DFT results

| crystal | space group | method | remark | highest optical phonon frequency at Γ [cm⁻¹] |
|---|---|---|---|---|
| hexagonal chromium diarsenide | P6$_3$/mmc | PET-OMat-S (machine-learned potential) | without LO-TO splitting | 360 |